Computed values

Task: estimate the r²SCAN result for the (11-20) surface of YSi2 [P6/mmm].
Answer: work function 3.8 eV
When YSi2 (phase not stated) is measured, the work function is 3.48 eV (thermionic emission).

Q: What does r²SCAN give for the (101) surface of GdYH2O2 [P-4m2] (remark: may be polar)?
A: The surface energy is 1.1 J m⁻².

Q: What does r²SCAN give for ScHf3N [Pmn21]?
A: The shear modulus is 68 GPa and the elastic modulus is 173 GPa.

Task: estimate the r2SCAN+rVV10 result for Ba₂ZnTaO₆ [Fm-3m].
Answer: shear modulus 60 GPa and elastic modulus 156 GPa

Task: estimate the Boltzmann equation in r2SCAN+rVV10 result for Au₂SbAsTe₂ [P1] (remark: without scattering by electrons; metallic, and in good metals electrons carry most of the heat; the lattice part leaves out scattering by electrons, so may be too high).
Answer: highest-to-lowest directional ratio of lattice thermal conductivity κl at 300 K obtained by solving the BTE with r2SCAN force constants 4.03, r2SCAN BTE phonon thermal conductivity κph in the direction of poorest heat conduction at 300 K 1.23 W/m·K and lattice thermal conductivity (κxx + κyy + κzz)/3 at 300 K (r2SCAN, BTE) 3.08 W/m·K

Task: estimate the HSE06 with spin-orbit coupling where it matters, at 300 K result for Hf₃OS₅ [Cm] (carriers: electrons).
Answer: m*_DOS,e (HSE06) 1.50 mₑ

Task: estimate the r²SCAN result for a (01-11)-oriented W₂Re₆B surface [P-3m1].
Answer: surface energy 2.4 J m⁻²

Q: What does HSE06 give for SrLaSn₂SiP₃S₁₂ [P1]?
A: The calculated direct band gap is 3.14 eV and the calculated band gap including spin-orbit coupling is 3.02 eV.

Task: estimate the Boltzmann equation in the hybrid HSE06 result for LaPdBi [F-43m] (temperature: 300).
Answer: average κL at 300 K (HSE06, BTE) 3.52 W/m·K, HSE06 Boltzmann-transport lattice thermal conductivity κl along the poorest-conducting direction at 300 K 3.52 W/m·K, ratio of largest to smallest principal lattice thermal conductivity at 300 K from the phonon Boltzmann equation at the HSE06 level 1.00, mean relative phonon linewidth at 300 K (HSE06) 1.0 % and κC/(κP + κC) at 300 K (phonon BTE, HSE06) 1.19 %

Q: What does r2SCAN+rVV10 give for NaAgZnSiS₄ [Pc]?
A: The orientation-averaged dn/dp is 7.90 10⁻³ per GPa, the maximum stress-optic coefficient is 33.3 per TPa, the highest AO figure of merit for longitudinal acoustic waves is 7.04 10⁻¹⁵ s³/kg and the maximum n⁷p²/(ρv) for Brillouin scattering is 320.2 10⁻⁹ m² s/kg.

Q: What does r²SCAN give for K₂Ta₄O₁₁ [R-3c] (treated as non-magnetic)?
A: The formation energy is -3.0 eV atom⁻¹.

Task: estimate the r²SCAN result for KNaBaGa₂O₂N₂ [P2/m].
Answer: formation energy -1.3 eV atom⁻¹